Task: estimate the DFT-HSE06 result for the H_{i}^{0} defect in rubidium beryllium fluoride RbBeF3 (space group P212121) (40-atom cell, from the pure elements).
Answer: defect formation energy 2.43 eV

Q: What does DFT-PBEsol give for the In_{i}^{0} defect in indium gallium nitride In6GaN7 (space group Imm2) (28-atom cell, from the pure elements)?
A: The defect formation energy is 5.45 eV.

Task: estimate the DFT-HSE06 result for a neutral Ti vacancy in TiCoPtAl (space group R3m) (32-atom cell, from the pure elements) (remark: doubtful: it includes the strain energy of another functional's geometry).
Answer: defect formation energy 4.33 eV

Q: What does r²SCAN+D3(BJ) give for the Al_{Se}^{0} defect (site 3 of 8) in indium gallium aluminum selenide InGa2AlSe4 (space group P3m1) (48-atom cell, from the pure elements)?
A: The defect formation energy is 3.73 eV.